Simulation summary

With r²SCAN, we obtain for CoFe<sub>2</sub>N<sub>3</sub> (space group Imm2) a shear modulus G of 53 GPa and a Young's modulus of 141 GPa.
Calculations on ordered Sr<sub>0.5</sub>Ca<sub>0.5</sub>NbO<sub>3</sub> (space group Pmn2<sub>1</sub>) with r²SCAN yield a shear modulus G of 79 GPa and a Young's modulus of 207 GPa.
Calculations on natrotantite (Na<sub>2</sub>Ta<sub>4</sub>O<sub>11</sub>) (no spin) with r²SCAN+U yield a shear modulus G of 57.8 GPa and a Young's modulus of 155 GPa.
Calculations on Be10O7N2 (space group R3m) with r²SCAN yield a shear modulus G of 172 GPa and a Young's modulus of 409 GPa.
With r²SCAN, we obtain for K<sub>3</sub>Na<sub>2</sub>AlGe<sub>2</sub>S<sub>8</sub> (space group P1) a shear modulus G of 7 GPa and a Young's modulus of 17 GPa.
With r²SCAN, we obtain for ordered Ga<sub>0.25</sub>Al<sub>0.75</sub>As (space group P-4m2) a shear modulus G of 46 GPa and a Young's modulus of 114 GPa.
With r²SCAN+rVV10, we obtain for Au<sub>3</sub>AsS<sub>3</sub> (space group P-43m) a shear modulus G of 5 GPa and a Young's modulus of 13 GPa.
Calculations on Dy<sub>2</sub>WO<sub>6</sub> (space group C2/c) with r²SCAN yield a shear modulus G of 56 GPa and a Young's modulus of 149 GPa.
With r²SCAN, we obtain for In<sub>8</sub>Hf<sub>2</sub>O<sub>15</sub> (space group C2/c) a shear modulus G of 55 GPa and a Young's modulus of 148 GPa.
Calculations on GaAlSb2 (space group I-42d) with r²SCAN+rVV10 yield a shear modulus G of 33 GPa and a Young's modulus of 84 GPa.
With r²SCAN+rVV10, we obtain for Hg<sub>3</sub>Se<sub>2</sub>S (space group C2) a shear modulus G of 14 GPa and a Young's modulus of 36 GPa.
Calculations on NaBa2SrTi2Ta2O12 (space group P-4m2) with r²SCAN yield a shear modulus G of 113 GPa and a Young's modulus of 283 GPa.